Calculated properties

Calculations on the rhombohedral KScSeTe (11-20) surface (R3m) (4.1 Å thick layer) with HSE03 yield an EA of 2.7 eV.

Calculations on the orthorhombic ordered Zr0.75Ti0.25O2 (100) surface (Cmmm) (10.1 Å thick layer) with hybrid DFT (HSE06) yield a theoretical bandgap energy of 3.9 eV.

Calculations on Ir(Ag) in chalcopyrite AgAlTe2 (1 of 10 replaced) with WC (remark: doubtful: it includes the strain energy of another functional's geometry) yield a substitution energy E_sub of 2.3 eV.

With HISS, we obtain for the tetragonal Hf2Cu2Ga (101) surface (P4/mbm) (13.2 Å thick layer) (remark: doubtful: it includes the strain energy of another functional's geometry) a surface energy σ of 2.1 J m-2.